DFT results

At the DFT (r2SCAN) level, Ba4La6Si6O25 in Pm shows a net magnetic moment μ of 0.00 Bohr magnetons per atom.
According to DFT (r2SCAN), TaHf in No. 65 has a cell volume per atom of 19.8 Å³/atom.
At the r2SCAN+rVV10 level, TlGa2B3O9 in No. 15 shows a CB to CB+1 separation ΔE at the CBM k-point of 0.87 eV, a smallest separation ΔE_min to the next band for near-edge hole states of 0.00 eV, a hole effective mass in the lightest direction of 1.96 m_0, a hole effective mass in the heaviest direction of 13.37 m_0, an energy separation between the VBM and the opposite-spin valence band edge of 0.00 eV and a VB1–VB2 splitting at the VBM of 0.06 eV.
At the DFT (r2SCAN) level, Ru2FeTa in No. 225 (elements: metals) shows a formation energy of the most stable exchange antisite pair of 0.62 eV.